Computed values

At the rev-vdW-DF2 level, an ordered monolayer of the carboxylic acid C7HF5O2 (R-COOH → RCOO* + H*, R = pentafluorophenyl, H* on a surface anion) on bare α-Al2O3(0001) (2.04 molecules per nm², 2 per cell) (remark: a surface atom has sunk, which raises the work function, and another form may be as low) shows a mean number of bonds to the surface of 2 per molecule, a mean bond length from the molecule's O to the surface's Al of 1.86 Å and a bond length from the molecule's F to the surface's Al of 2.04 Å.

According to rev-vdW-DF2, an ordered monolayer of the phosphonic acid C2H7O3P (R-PO(OH)2 → RPO3H* + ½ H2, R = ethyl) on bare RuAl(110) (3.99 molecules per nm², 1 per cell) (remark: r2SCAN+rVV10's magnetism here may be an artefact) has a mean number of bonds to the surface of 2 per molecule, a bond length from the molecule's O to the surface's Al of 1.89 Å and a bond length from the molecule's O to the surface's Ru of 2.20 Å.

At the rev-vdW-DF2 level, an ordered monolayer of the thiol C12H10S (R-SH → RS* + ½ H2, R = biphenyl-4-yl) on bare NiAl(110) (3.46 molecules per nm², 2 per cell) shows a mean number of bonds to the surface of 3.5 per molecule, a mean bond length from the molecule's S to the surface's Ni of 2.27 Å and a mean bond length from the molecule's S to the surface's Al of 2.64 Å.